The reaction Si-CH3 + NH3 → Si-NH2 + CH4 of one molecule with one Si-CH3 bond in organosilicate glass (SiCOH) with CH3/Si = 1 (Si22C22O33H66 model) (for one 1.84 Å Si–C bond selected for low transition-state energy, attacked Si coordinated by 3 O and 1 C, leaving C by 3 H and 1 Si, at 111°, 111° and 112° to the breaking bond) was studied in r2SCAN+rVV10 (remark: barely checked against measurements; the glass is a bond-switching model; probably about 0.2 eV too low, to judge by coupled cluster on molecules), where its transition-state energy (relative to the free gas and the empty glass) equals 1.67 eV and its activation barrier (from the molecule's lowest state beside the bond) equals 1.99 eV. The reaction [CH2S]H* + RuO4 → [CH2S]ORuO2(OH)* at a full inhibitor layer of methanethiol (bound by MeSH → CH3S* + ½ H2; 6.1 per nm²) on pristine Cu(111) (cell footprint 1.48 nm²) was studied in optB88-vdW//r2SCAN+rVV10 (remark: not checked against measurements), where its transition-state energy (relative to the separated reactants) equals 0.15 eV and its reaction energy (from the separated reactants to the adsorbed products) equals -1.29 eV. The reaction Si-CH3 + H2S → Si-SH + CH4 of one molecule with one Si-CH3 bond in a-SiCN:H with 39 at.% H (modeled as Si36N22C28H54) (minimum from a search over such bonds) was studied in r2SCAN+rVV10 (remark: barely checked against measurements; the glass is a bond-switching model; probably about 0.2 eV too low, to judge by coupled cluster on molecules; a higher saddle may lie on the way), where its transition-state energy (relative to the free gas and the empty glass) equals 1.30 eV. Within HSE06-D3(BJ)//r2SCAN+rVV10, the reaction [C2H3O2]* + Ru(tmm)(CO)3 → [C2H3O2]Ru(tmm)(CO)2* + CO (Ru(tmm)(CO)3 = tricarbonyl(trimethylenemethane)ruthenium) at a full inhibitor layer of acetic acid (bound by AcOH + NH2* → C2H3O2* + NH3; 4.3 per nm²) on amorphous Si3N4 with 4.3 NH2 and 4.3 NH per nm² (1.16 nm² cell) (remark: not checked against measurements; an unconfirmed saddle; its edge-sharing tetrahedra may be unusually reactive; one patch of a glass that a learned potential made; the slab has a lower form) is found to have a transition-state energy (relative to the separated reactants) of 1.34 eV and an activation barrier (from the adsorbed state) of 2.02 eV.